A Ga atom (bonded to 4 O at 1.81 to 1.89 Å) (the highest in coupling of 3 such) in amorphous indium gallium oxide with an atomic In:Ga ratio of 1:2 (undefected host, quenched structure no. 2) was studied in HSE06 on r²SCAN geometries (remark: such values missed their lab check; a learned potential made the glass; the sign means little, as η is near 1), where its quadrupole coupling C_Q of ⁷¹Ga equals 11.2 MHz. Within ωB97M-V//ωB97X-D3(BJ), the unimolecular decomposition of the free GeH2F cation to H + GeHF⁺ (remark: not checked against measurements) is found to have a dissociation energy at 0 K of 3.29 eV.